Computed values

According to r²SCAN, Sr23Ca8AgO32 (P4/mmm) has a maximum atomic magnetic moment μ_max of 0.28 Bohr magnetons, a magnetisation μ_0M of 0.01 T, an absolute spin polarisation at the Fermi level of 100 % and a ferromagnetic stabilization energy relative to the lowest competing magnetic order of 14 meV per magnetic atom.
At the r²SCAN level, the (10-13) surface of ZrAgIn (P-6m2) shows a ΔE_F* (r2SCAN) of -2.512 eV.
According to r²SCAN, the (10-1) surface plane of Fe2Co5 (C2/m) has an E_surf of 2.8 J/m^2.
At the HSE06 level, Tl3NdS3 (P21/m) (remark: 4f levels left out) shows a theoretical minimum direct band gap of 2.12 eV and a bandgap calculated with spin–orbit coupling (SOC) of 1.62 eV.
According to r²SCAN, Rh6TlSb4 (P-6m2) has a shear modulus μ of 39 GPa and a tensile modulus of 109 GPa.
According to r²SCAN, the (110) surface plane of LiSc16Co24Ir7 (C2/m) has an E_surf of 2.1 J/m^2.
According to r²SCAN, LaCoN3 (C2/m) has a lowest antisite pair formation energy of 2.54 eV.
According to RPBE, the (110) surface plane of Gd3GaO6 (Cmc21) has a RPBE-calculated hydrogen adsorption energy ΔE_H* of 0.93 eV.
At the r²SCAN level, the (118) surface of HfGa2 (I41/amd) shows an E_surf of 1.4 J/m^2.
According to r2SCAN+rVV10, the (121) surface plane of perovskite strontium tin oxide (Pnma) has an E_surf of 1.6 J/m^2.
At the r2SCAN with independent particles and HSE06's gap, where absorption reaches 1 per μm level, BaAg2GeS4 (I-42m) (gap: HSE06, wavelength: 589, thickness: 500) (remark: by direct transitions alone, 1.20 eV above the indirect gap) shows a photon energy at α = 1 × 10⁴ cm⁻¹ of 2.91 eV.
At the r²SCAN level, Ti10Ga3Sb3 (Fmm2) shows a maximum atomic magnetic moment μ_max of 0.38 Bohr magnetons, a magnetisation μ_0M of 0.00 T, an absolute spin polarisation at the Fermi level of 0.00 % and a ferromagnetic stabilization energy relative to the lowest competing magnetic order of -11 meV per magnetic atom.
At the r²SCAN level, Hf5BN4 (I4/m) shows a surface energy of the most stable facet and termination in the N-rich limit of 1.72 J/m^2.
According to r2SCAN+rVV10, the (001) surface plane of Cu7Au (P4/mmm) has an E_surf of 1.8 J/m^2.
According to r²SCAN, the (203) surface plane of CdHf2N3 (Pnma) has an E_surf of 1.0 J/m^2.
At the r²SCAN level, the (130) surface plane of Ti3SiN (Cmcm) shows a ΔE_Cl* (r2SCAN) of -2.913 eV.
At the GGA-PBEsol level, the (10-11) surface plane of BaAl5 (P6/mmm) shows an E_surf of 0.9 J/m^2.
According to HSE06, KSrVO4 (Pnma) has a theoretical minimum direct band gap of 5.52 eV.
According to r2SCAN+rVV10, SrIn2Te2Se2 (Cccm) has a mass density of 5.31 g/cm^3, a formation energy with respect to competing phases of 40 meV atom⁻¹ and an E_coh per atom of 3.54 eV/atom.
According to r2SCAN+rVV10, InSbSe (C2/m) has a theoretical minimum direct band gap of 1.34 eV.
According to r²SCAN, Nb4V2Si5 (Ibam) has a shear modulus μ of 130 GPa and a tensile modulus of 322 GPa.
At the HSE06 level, CaMg7Zn56O64 (Cm) shows a theoretical E_g of 2.8 eV.
According to r²SCAN, ZrNb3Si4 (Pm-3m) (no spin) has a mean atomic volume of 18 Å3/atom.
At the r²SCAN level, V2Pd3 (I4/mmm) shows a mass density of 9.60 g/cm^3, a formation energy with respect to competing phases of 35 meV atom⁻¹, an E_coh per atom of 4.58 eV/atom and a DOS at E_F of 1.05 per eV per atom.
According to r2SCAN+U, Sr7CaMn4Fe4O24 (R3m) has a compression modulus of 160 GPa.
According to HSE06, Bi3SbTe6 (R3m) has a magnetic moment per atom of 0.0 μB per atom.
According to r²SCAN, YMgRhIn3 (Pmma) has a shear modulus μ of 39 GPa and a tensile modulus of 101 GPa.
At the GGA-PBEsol level, Ti3Co4Ga (R-3m) shows a theoretical E_g of 0.0 eV.
According to an optimally tuned hybrid with spin-orbit coupling, Na4Sn3S8 (C2/c) has a theoretical E_g of 3.5 eV.
According to r2SCAN+rVV10, against HSE06's band edges, interstitial N in MgIn2SnAs4 (I-42m) has a defect acceptor level above the valence band edge of 0.70 eV and an ionization energy of the deepest defect level, measured from the nearer band edge of 0.22 eV.
At the r²SCAN level, Fe14InSn (P4/mmm) shows a magnetic moment per atom of 2.4 μB per atom.
At the r²SCAN level, pyrochlore Y2Hf2O7 (Fd-3m) shows a shear modulus μ of 103 GPa and a tensile modulus of 260 GPa.